Simulation summary

| Formula | System | Method | Remark | Result |
|---|---|---|---|---|
| methylated amorphous SiO2 (a model of SiOCH), with 2.8 Si-CH3 and 1.4 OH per nm² | reaction O-H* + MoOF4 → O-MoF4(OH)*, 1.45 nm² cell, gas at 10 Pa | transition-state theory on rev-vdW-DF2//r2SCAN+rVV10 | this method missed its lab check on sticking probabilities; a higher saddle may lie on the way; an unconfirmed saddle; one patch of a glass that a learned potential made; the product can fall back, so it assumes a further step that takes 1 s; the slab may have a lower form; with estimated vibrations | lg(r_net / s⁻¹) per site, competing pathways excluded, T = 150 °C -11.2; lg(r_net / s⁻¹) per site, competing pathways excluded, T = 250 °C -11.7; lg(r_net / s⁻¹) per site, competing pathways excluded, T = 350 °C -12.0; lg(r_net / s⁻¹) per site, competing pathways excluded, T = 450 °C -12.2 |
| amorphous InGaZnO₄ | O atom (bonded to 1 In and 3 Zn; 3.41 Å from the defect) at an O vacancy holding two H (charge +2; as one H on metal and a hydroxyl; the missing O was bonded to 2 In, 1 Ga and 1 Zn; nearest metals In at 2.0 Å, Zn at 2.1 Å, Ga at 2.3 Å, In at 2.8 Å and Zn at 3.2 Å) | DFT (r2SCAN) | not checked against measurements; a learned potential made the glass; without the cell's charged background, about 0.2 eV higher per unit of positive charge; with the core hole its sign may differ | initial-state O 1s binding energy relative to the average for oxygen in the defect-free film 0.36 eV; initial-state ΔBE(O 1s) vs. the same atom without the defect 0.25 eV |